Simulation summary

formula & space group & functional & result \\
\hline
W5Si3-type Cr$_{5}$Si$_{3}$ & - & BLYP & spin moment of Cr 0.00 μB; spin moment of Si 0.00 μB \\
Rh$_{2}$TiSn & I4/mmm & PBE+D3 & formation energy -0.8 eV per atom \\